DFT results

formula & space group & theory & result \\
\hline
ZnPd$_6$Hf & P4/mmm & r2SCAN & interband imaginary permittivity ε″ at 0.5 eV 34; interband imaginary permittivity ε″ at 0.75 eV 31; interband imaginary permittivity ε″ at 1 eV 28; interband imaginary permittivity ε″ at 1.25 eV 24; interband imaginary permittivity ε″ at 1.5 eV 19; interband imaginary permittivity ε″ at 2 eV 30 \\
Ce$_4$BaS$_8$ & C2/m & HSE06 & theoretical minimum direct band gap 1.03 eV \\